Simulation summary

r²SCAN predicts that Mo5N4 in Pnma, #62 (spin-restricted) has a density of 9.22 g/cm^3, an E_coh of 5.72 eV/atom and a DOS(EF) of 0.398 per eV per atom.
r²SCAN gives PtAl4Ge in I41/amd (no spin) a density of 5.84 g/cm^3, an E_coh of 4.51 eV/atom and a DOS(EF) of 0.163 per eV per atom.
r²SCAN predicts that GaPt4Fe7 in Pmmm, #47 has a density of 12.72 g/cm^3, a decomposition energy ΔEd (compound minus competing phases) of 50 meV/atom, an E_coh of 5.11 eV/atom and a DOS(EF) of 0.58 per eV per atom.
r²SCAN predicts that RuTi2O in P4/nmm, #129 has a density of 6.80 g/cm^3, a decomposition energy ΔEd (compound minus competing phases) of 104 meV/atom, an E_coh of 6.34 eV/atom and a DOS(EF) of 0.35 per eV per atom.